Computed values

Q: What does B2GP-PLYP-D3(BJ)//ωB97X-D3(BJ) give for dissociative ionization of gas-phase IrO2Br by electron impact to give IrOBr⁺ + O + 2e⁻ (remark: not checked against measurements; spin-contaminated)?
A: The thermodynamic threshold energy at 0 K is 15.14 eV.

Q: What does B2GP-PLYP-D3(BJ)//ωB97X-D3(BJ) give for the gas-phase dissociative electron attachment e⁻ + Se(OH)(OEt) → Se(OEt)⁻ + OH (remark: not checked against measurements)?
A: The thermodynamic threshold energy at 0 K is 1.02 eV.

Q: What does CCSD(T)//ωB97X-D3(BJ) give for the gas-phase dissociative ionization e⁻ + BH2(SiMe3) → BH2 + SiMe3⁺ + 2 e⁻ (remark: not checked against measurements)?
A: The thermodynamic threshold energy at 0 K is 9.97 eV.

Q: What does r²SCAN-D4//ωB97X-D3(BJ) give for the gas-phase ion-pair formation e⁻ + Ir(C4H6) → Ir⁻ + 1,3-C4H6⁺ + e⁻ (ligand: butadiene) (remark: not checked against measurements)?
A: The thermodynamic threshold energy at 0 K is 9.55 eV.

Task: estimate the r²SCAN-D4//ωB97X-D3(BJ) result for the gas-phase dissociative electron attachment e⁻ + InH2(hmds) → InH2 + hmds⁻ (hmds: bis(trimethylsilyl)amido) (remark: not checked against measurements).
Answer: thermodynamic threshold energy at 0 K 0.80 eV

Task: estimate the r²SCAN-D4//ωB97X-D3(BJ) result for the gas-phase dissociative ionization e⁻ + BMe2(SMe) → BMe2⁺ + SMe + 2 e⁻ (remark: not checked against measurements).
Answer: thermodynamic threshold energy at 0 K 10.46 eV

Q: What does ωB97M-V//ωB97X-D3(BJ) give for the gas-phase dissociative electron attachment e⁻ + SnMe3Br → SnMe2Br + CH3⁻ (remark: not checked against measurements)?
A: The thermodynamic threshold energy at 0 K is 2.88 eV.

Q: What does ωB97M-V//ωB97X-D3(BJ) give for the gas-phase dissociative ionization e⁻ + SiCl2(NEtMe) → SiCl2⁺ + NEtMe + 2 e⁻ (remark: not checked against measurements)?
A: The thermodynamic threshold energy at 0 K is 11.72 eV.

Task: estimate the ωB97M-V//ωB97X-D3(BJ) result for e + MnH(CO)2 → CO + MnH(CO)+ + 2e (dissociative ionization, gas phase) (remark: not checked against measurements; a ground state's spin is unsure).
Answer: thermodynamic threshold energy at 0 K 7.34 eV

Q: What does B2GP-PLYP-D3(BJ)//ωB97X-D3(BJ) give for the gas-phase dissociative ionization e⁻ + ZnCl2(PH3) → ZnCl(PH3) + Cl⁺ + 2 e⁻ (remark: not checked against measurements)?
A: The thermodynamic threshold energy at 0 K is 17.39 eV.

Q: What does ωB97M-V//ωB97X-D3(BJ) give for the gas-phase ion-pair formation e⁻ + Sn(NEtMe)4 → Sn(NEtMe)3⁻ + NEtMe⁺ (rearranged) + e⁻ (remark: not checked against measurements)?
A: The thermodynamic threshold energy at 0 K is 5.34 eV.

Q: What does B2GP-PLYP-D3(BJ)//ωB97X-D3(BJ) give for the gas-phase dissociative electron attachment e⁻ + Rh(iPr-amd)(CO)2 → Rh(iPr-amd)(CO)⁻ + CO (iPr-amd: N,N'-diisopropylacetamidinato) (remark: not checked against measurements)?
A: The thermodynamic threshold energy at 0 K is 1.04 eV.